substitutional silicon (Si_In) with additional hydrogen near the a-Al2O3/a-In3GaZn2O8 heterointerface, d_int = 2.3 Å (in a-In3GaZn2O8, from interface #1) | r2SCAN (remark: one site in one model; includes a wider rearrangement of the stack; not checked against measurements) | binding energy of H relative to interstitial H at 5.3 Å into the amorphous In3GaZn2O8, positive for bound, EF at the a-In3GaZn2O8 VBM: -0.52 eV | binding energy relative to interstitial H 5.3 Å into amorphous In3GaZn2O8, bound positive, midgap Fermi level of amorphous In3GaZn2O8: -0.52 eV | binding energy versus interstitial H 5.3 Å into amorphous In3GaZn2O8, positive if bound, n-type limit with EF at the a-In3GaZn2O8 CBM: -0.52 eV
amorphous In-Ga-Zn oxide (In:Ga:Zn = 10:1:1), O atom (bonded to 2 In and 1 Ga; 2.80 Å from the defect) at interstitial H (charge -1; as H on metal; nearest metals In at 1.9 Å, In at 2.3 Å, In at 2.9 Å, Ga at 3.1 Å and Ga at 3.4 Å) | HSE06 on r2SCAN geometries (remark: such values missed their lab check; a learned potential made the glass; usually not the lowest form at this charge) | ¹⁷O NMR quadrupolar coupling parameter C_Q: 4.37 MHz